{"compound": "gaseous VO2F⁻", "system": "doublet, anion of: fluorodioxovanadium", "method": "ωB97X-D3(BJ)", "V–O distance (center to ligand) [Å]": 1.631, "interatomic distance d(V-F) [Å]": 1.842, "angle between the V–F and V–O bonds [deg]": 121, "angle subtended at V by two O atoms [deg]": 118}